FeRu (#65)
functional: optB88-vdW
magnetic moment per atom: 1.6 μB/atom

CrCs7As4 (#31)
functional: PBE
magnetic moment per atom: 0.0 μB/atom

Mn3MgS4 (#115)
functional: PBEsol
magnetic moment per atom: 0.0 μB/atom

CoNiCu (Imm2), +1.5% biaxial strain in the (100) plane
functional: PBE
magnetic moment per atom: 0.8 μB/atom

NiBr2 (#164)
functional: rev-vdW-DF2
magnetic moment per atom: 0.7 μB/atom

CoAl (Pmm2)
functional: PBE
magnetic moment per atom: 0.4 μB/atom

BiFeSrBaSe6 (#216), P = 1.5 GPa
functional: r²SCAN
magnetic moment per atom: 0.4 μB/atom

NbMnS4 (#187)
functional: LDA
remark: not the ground state
magnetic moment per atom: 0.2 μB/atom

ZnMnCdTe3 (#44)
functional: r²SCAN
magnetic moment per atom: 0.8 μB/atom

Co3Au3Sn2 (R3m), at 4 GPa
functional: LDA
magnetic moment per atom: 0.4 μB/atom

Mn3Se2 (#99), sheared by +4.5% between the [100] and [001] axes
functional: PBEsol
magnetic moment per atom: 1.2 μB/atom

FeLiS2 (#12)
functional: vdW-DF-cx
remark: not the ground state
magnetic moment per atom: 0.0 μB/atom

MnCdTe2 (#8), under uniaxial strain of -1.5% in the [100] direction
functional: PBE+U
magnetic moment per atom: 0.0 μB/atom

sigma-Ni2P2O7 (#14), +2% (001) biaxial strain, out-of-plane dimension fixed
functional: PBEsol
remark: not the ground state
magnetic moment per atom: 0.4 μB/atom

Zr3Co3Ge2Si (P-6)
functional: LDA
remark: doubtful
magnetic moment per atom: 0.0 μB/atom

FeRe2YO8 (#13)
functional: r²SCAN
magnetic moment per atom: 0.1 μB/atom

FeCl3 (#221), P = 2 GPa
functional: SCAN
magnetic moment per atom: 0.0 μB/atom

La2RuAlO6 (R-3), -0.5% uniaxial strain along [0001]
functional: PBE
magnetic moment per atom: 0.1 μB/atom

LiFeNb2O6 (Pmm2), at 8 GPa
functional: LDA
magnetic moment per atom: 0.3 μB/atom

HgMnPb2O4 (#123), P = 5 GPa
functional: PBE
magnetic moment per atom: 0.0 μB/atom

Pb2TiTaO6 (P4/mmm), on the lattice of Pb2HfTaO6
functional: PBEsol
magnetic moment per atom: 0.1 μB/atom

ReWS2Se2 (#187)
functional: PBEsol
magnetic moment per atom: 0.0 μB/atom

orthorhombic perovskite RuCaO3, under uniaxial strain of -1.6% in the [100] direction
functional: PBEsol
magnetic moment per atom: 0.2 μB/atom

VHfS4, 2D form
functional: PBE
magnetic moment per atom: 0.2 μB/atom

YCo5 (P6/mmm), -2.25% uniaxial strain along [0001]
functional: LDA
remark: doubtful: the smearing may have much effect on the result
magnetic moment per atom: 1.1 μB/atom
expt.: unstrained YCo5 (CaCu5 type, P6/mmm): saturation moment per atom = 1.37 μB (1.4 K)

GaTlCo4Re2 (#166), using the Mn2Co4TlGa cell parameters
functional: PBE
magnetic moment per atom: 0.5 μB/atom

Ru2Ba3O7 (#139), using the Sr3Ru2O7 cell parameters
functional: PBE
magnetic moment per atom: 0.3 μB/atom

NbVC2 (#187), P = 15 GPa
functional: r²SCAN
remark: doubtful: the cells may be in different spin or electronic states, so their differences needn't come from the stated change
magnetic moment per atom: 0.2 μB/atom

Fe2As (#129), moments aligned ferromagnetically
functional: PBE
magnetic moment per atom: 1.1 μB/atom

CrFeO3 (R32)
functional: PW91
magnetic moment per atom: 0.0 μB/atom

Al3Ru2Ti3 (#25), under uniaxial strain of -0.8% in the [100] direction
functional: r²SCAN
magnetic moment per atom: 0.2 μB/atom

NiBaF4 (#36)
functional: LAK
magnetic moment per atom: 0.3 μB/atom